Formula & Case & Theory & Remark & ΔBE(Si 2p), final-state component, w.r.t. avg. BE inside defect-free a-SiO2 [eV] \\
\hline
amorphous Al2O3/amorphous SiO2 heterostructure & Si atom (bonded to 4 O at 1.60 to 1.64 Å; 3.1 Å from the defect's centre; 4.9 Å into the amorphous SiO2 from the interface) at an O vacancy (charge +2; 3.1 Å into the amorphous SiO2 from the interface) in a stack & PBEsol ΔSCF on HSE06 geometries & atoms' shifts narrowly missed their lab check; one small model of the interface; atoms move off their sites; the frozen core made Si's shifts 12% too large in test molecules & -0.08 \\